According to PET-OMAD-S (machine-learned potential), v_{Te}^0 (site 5 of 7) in ordered W0.5Mo0.5Se0.25Te1.75 (Pm) (pure-element reservoirs, 24-atom supercell) (remark: doubtful: it includes the strain energy of another functional's geometry) has a formation enthalpy of 2.6 eV.
According to GGA-PBE, Li_{i}^0 in MgZn5O6 (magnesium zinc oxide) (P3m1) (pure-element reservoirs, 36-atom supercell) has a formation enthalpy of 0.0 eV.